## diamond cubic Si (space group Fd3̄m), Bi–S defect pair (BiSi–SSi), C3v-symmetric defect, net charge +1
r²SCAN results
average S–Si bond length (3 bonds of the defect S, 64-site supercell, single k-point): 2.299 Å
net spin magnetic moment: 0 μB